PBEsol run on CaZrO3 in its perovskite form, (001) film at +3% biaxial strain, space group Cc, pseudocubic axes a ≤ b, single domain at 0 K and fixed strain (remark: not checked against measurements) finished: isotropic average of the static dielectric tensor = 25.3, out-of-plane static κ = 21.9, static relative permittivity along the a axis = 26.8, static dielectric tensor component εbb = 27.2, c-axis static dielectric constant = 21.9
r2SCAN run on monoclinic (P21/c) Hf0.5Zr0.5O2 with Sr on 3.12% of the cation sites and compensating vacancies on 1.56% of the O sites, clamped to the polar phase's (001) plane at -3% biaxial strain, in its own lowest orientation, one quasi-random Zr16Hf15SrO63 cell (remark: not checked against measurements) finished: average clamped static dielectric constant = 17.9, zero-frequency out-of-plane permittivity, strain-clamped, with the long axis along the film normal and an in-plane twofold axis = 15.7, mean electronic dielectric constant = 4.70, smallest principal component of the clamped static dielectric tensor = 15.3, middle principal static relative permittivity at fixed strain = 18.9, maximum principal static dielectric constant, strain-clamped = 19.6
LDA run on rutile TiO2 with 2 Ga for Ti and 2 interstitial Li in 8 formula units, lowest arrangement found, stress-free, space group C2, the ideal rutile cell's axes a ≤ b, single domain at 0 K and fixed strain (remark: the same calculation in r2SCAN+rVV10 missed its lab check; functionals give different forms of the rutile cell; undoped rutile TiO2 comes out much too soft) finished: isotropic average of the static dielectric tensor = 49.0, static relative permittivity along the a axis = 38.8, static dielectric tensor component εbb = 40.1, c-axis static dielectric constant = 68.3
LDA run on polar orthorhombic (Pca21) Hf0.5Zr0.5O2 with La on 6.25% of the cation sites and compensating vacancies on 1.56% of the O sites, (111) film at 0% biaxial strain, one quasi-random Hf15Zr15La2O63 cell (remark: not checked against measurements) finished: average clamped static dielectric constant = 23.7, out-of-plane static dielectric constant at fixed strain = 23.8, mean electronic dielectric constant = 5.29, ε11^S (static, a = long axis) = 20.9, low-frequency dielectric constant along [010], clamped cell = 25.2, static dielectric constant along the polar c axis at fixed strain = 25.1
LDA run on perovskite SrTiO3 with 2 Na substituting for Sr and 1 O vacancy per 4 formula units, lowest arrangement found, stress-free, space group Cm, pseudocubic axes a ≤ b ≤ c, single domain at 0 K and fixed strain (remark: the same calculation in r2SCAN+rVV10 missed its lab check; omits the quantum motion that keeps real SrTiO3 non-polar) finished: isotropic average of the static dielectric tensor = 28.3, static relative permittivity along the a axis = 38.8, static dielectric tensor component εbb = 23.0, c-axis static dielectric constant = 23.0
r2SCAN+rVV10 run on polar orthorhombic (Pca21) HfO2 with Sr on 3.12% of the cation sites and compensating vacancies on 1.56% of the O sites, (001) film at +2% biaxial strain, one quasi-random Hf31SrO63 cell (remark: not checked against measurements) finished: average clamped static dielectric constant = 23.6, out-of-plane static dielectric constant at fixed strain = 24.3, mean electronic dielectric constant = 4.66, ε11^S (static, a = long axis) = 20.4, low-frequency dielectric constant along [010], clamped cell = 26.0, static dielectric constant along the polar c axis at fixed strain = 24.3
HSE06 run on Ca+Mo co-substituted ZrO2 with the tetragonal P42/nmc structure (cation-site fractions: 3.12% Ca, 3.12% Mo), stress-free, one quasi-random Zr30CaMoO64 cell (remark: the same calculation in r2SCAN+rVV10 missed its lab check) finished: average clamped static dielectric constant = 43.0, smallest principal component of the clamped static dielectric tensor = 20.6, middle principal static relative permittivity at fixed strain = 50.6, maximum principal static dielectric constant, strain-clamped = 57.8
r2SCAN run on In+Ta co-substituted ZrO2 with the tetragonal P42/nmc structure (cation-site fractions: 3.12% In, 3.12% Ta), stress-free, one quasi-random Zr30InTaO64 cell (remark: the same calculation in r2SCAN+rVV10 missed its lab check; functionals disagree widely) finished: average clamped static dielectric constant = 78.7, smallest principal component of the clamped static dielectric tensor = 18.6, middle principal static relative permittivity at fixed strain = 100.6, maximum principal static dielectric constant, strain-clamped = 116.9
PBEsol run on perovskite CaTiO3 supercell of 8 formula units with 2 Ca replaced by Y and another 1 Ca removed, lowest arrangement found, stress-free, space group Pm, pseudocubic axes a ≤ b ≤ c, single domain at 0 K and fixed strain (remark: the same calculation in r2SCAN+rVV10 missed its lab check; the perovskite cell's tilts and polarity may come from its cation order; the cell is polar, so this may be a frozen ferroelectric's response; r2SCAN+rVV10 overestimates undoped CaTiO3's permittivity) finished: isotropic average of the static dielectric tensor = 115, static relative permittivity along the a axis = 188, static dielectric tensor component εbb = 97.3, c-axis static dielectric constant = 60.6
LDA run on HfO2 with the monoclinic P21/c structure and 6.25% cationic substitution by Ce, clamped to the polar phase's (001) plane at +2% biaxial strain, in its own lowest orientation, one quasi-random Hf30Ce2O64 cell (remark: not checked against measurements) finished: average clamped static dielectric constant = 18.2, clamped out-of-plane static permittivity, with the long and twofold axes both in the film plane = 20.9, mean electronic dielectric constant = 5.11, smallest principal component of the clamped static dielectric tensor = 15.4, middle principal static relative permittivity at fixed strain = 18.4, maximum principal static dielectric constant, strain-clamped = 20.9
r2SCAN+rVV10 run on polar orthorhombic (Pca21) ZrO2 with La on 12.5% of the cation sites, Si on 6.25% of the cation sites and compensating vacancies on 3.12% of the O sites, stress-free, one quasi-random Zr26La4Si2O62 cell (remark: the polar phase is strongly distorted; linear only in small fields) finished: average clamped static dielectric constant = 28.0, ε11^S (static, a = long axis) = 22.3, low-frequency dielectric constant along [010], clamped cell = 27.7, static dielectric constant along the polar c axis at fixed strain = 33.9
r2SCAN+rVV10 run on HfO2 with the monoclinic P21/c structure and 6.25% cationic substitution by Si, clamped to the polar phase's (111) plane at -3% biaxial strain, in its own lowest orientation, one quasi-random Hf30Si2O64 cell (remark: not checked against measurements; the monoclinic phase is strongly distorted) finished: average clamped static dielectric constant = 19.7, static permittivity normal to the film at fixed strain, with its long axis at about 55° to the film's normal, its twofold axis at about 55° to the film's normal and the normal within its acute angle = 18.4, mean electronic dielectric constant = 4.51, smallest principal component of the clamped static dielectric tensor = 14.7, middle principal static relative permittivity at fixed strain = 19.3, maximum principal static dielectric constant, strain-clamped = 25.2